Simulation summary

Within PBEsol, CoNi3Si8 [Cmmm] (+0.5% biaxial strain in the (001) plane) is found to have a first-shell Ni bond distance (max.) of 2.346 Å and a strain along the (001) plane normal of -0.338 %. Within PBEsol, Li2NiW2O8 [P-1] ((010) plane strained biaxially by -1%) is found to have a first-shell Ni bond distance (max.) of 2.108 Å and a strain along the (010) plane normal of 0.782 %.